trigonal MnCuNaTeSe (space group P3m1, trigonal), superlattice period 3 + 3 by vdW-DF-C09 (remark: doubtful: it includes the strain energy of another functional's geometry) => E_f -0.29 eV per atom
orthorhombic SnGaPtBaGe (space group Aem2, orthorhombic), superlattice period 1 + 1 by DFT (r2SCAN) => E_f -0.71 eV per atom
orthorhombic SnPb3S4 (space group Pmm2, orthorhombic) by DFT (LDA) (remark: doubtful: it includes the strain energy of another functional's geometry) => E_f -0.56 eV per atom
orthorhombic Pt2Ni3Co3 (space group Pmmm, orthorhombic), superlattice period 1 + 1 by DFT (PBEsol) => E_f -0.05 eV per atom
cubic Pd2AlCd (space group Fm-3m, cubic) by hybrid DFT (HSE06) => E_f -0.75 eV per atom
CrB-type TiB by r2SCAN-L (remark: doubtful: it includes the strain energy of another functional's geometry) => E_f -0.84 eV per atom; vs measured: TiB (Pnma): formation enthalpy -160.25 kJ/mol (298 K)
Sc4RuAg2Ga (space group R-3m) by DFT (r2SCAN) => E_f -0.50 eV per atom
rhombohedral Bi2Ru3Ti2 (space group R3m, rhombohedral) by DFT (r2SCAN) => E_f -0.27 eV per atom
tetragonal Al2Co2Sc (space group I4/mmm, tetragonal) by DFT (LDA) (remark: doubtful: it includes the strain energy of another functional's geometry) => E_f -0.31 eV per atom
orthorhombic GaCo2Sr (space group Pmmn, orthorhombic) by DFT (r2SCAN) => E_f -0.13 eV per atom
tetragonal CdCoAuTa (space group I-4m2, tetragonal) by DFT (PBEsol) => E_f 0.13 eV per atom
CaCoSi (space group P4/nmm) by hybrid DFT (HSE06) (remark: doubtful: it includes the strain energy of another functional's geometry) => E_f -0.35 eV per atom
orthorhombic InNi2Cu2Y (space group Imm2, orthorhombic), superlattice period 1 + 1 by DFT (PBEsol) => E_f -0.34 eV per atom
orthorhombic Pt3Rb2S4 (space group Fmmm, orthorhombic) by WC (remark: doubtful: it includes the strain energy of another functional's geometry) => E_f -0.74 eV per atom
Fe3Ru (space group P63/mmc) by SevenNet-0 (machine-learned potential) => E_f -0.06 eV per atom
CrB-type YGe by DFT (PBEsol) => E_f -0.98 eV per atom
monoclinic AuAgSr2Ba2O4F2 (space group C2/m, monoclinic), superlattice period 4 + 4 by DFT (r2SCAN) => E_f -2.52 eV per atom
orthorhombic ordered Ta3Al0.5Ga0.5 (space group Amm2, orthorhombic), superlattice period 1 + 1 by SCAN+rVV10 (remark: doubtful: it includes the strain energy of another functional's geometry) => E_f -0.17 eV per atom
orthorhombic CoLaSr (space group Cmcm, orthorhombic) by DFT (r2SCAN) => E_f 0.11 eV per atom
orthorhombic Mg4ZnSiAl4 (space group Pmma, orthorhombic), superlattice period 2 + 2 by DFT (PBEsol) => E_f 0.03 eV per atom
tetragonal BiTa2Zr4Sb (space group P4/mmm, tetragonal), superlattice period 1 + 1 by PET-MAD-S 1.6 (machine-learned potential) => E_f -0.28 eV per atom
Ta3Te (space group Pm-3n) by DFT (PBEsol) => E_f 0.01 eV per atom
Pd2B (space group Pnnm) by DFT (r2SCAN) => E_f -0.28 eV per atom
monoclinic ZrHfN (space group P2/m, monoclinic) by DFT (r2SCAN) => E_f -1.36 eV per atom
orthorhombic NiGe by vdW-DF (remark: doubtful: it includes the strain energy of another functional's geometry) => E_f -0.10 eV per atom
RbScSe2 (space group R3m) by DFT (r2SCAN) => E_f -1.85 eV per atom
tetragonal Al2ZnV (space group I-4m2, tetragonal) by DFT (r2SCAN) => E_f -0.21 eV per atom
Nb4P2BN (space group P-6m2), 2 + 2 superlattice by DFT (PBEsol) => E_f -0.99 eV per atom
A15 Cr3Rh (space group Pm-3n) by DFT (PBEsol) => E_f 0.06 eV per atom
orthorhombic RhTa (space group Pmma, orthorhombic) by DFT (r2SCAN) => E_f -0.47 eV per atom
orthorhombic Mo3Nb2Ta (space group Cmmm, orthorhombic) by WC (remark: doubtful: it includes the strain energy of another functional's geometry) => E_f -0.15 eV per atom
tetragonal Ga2Te3 (space group I41md, tetragonal) by hybrid DFT (HSE06) => E_f -0.41 eV per atom; vs measured: Ga2Te3 (α, F-43m): formation enthalpy -239 kJ/mol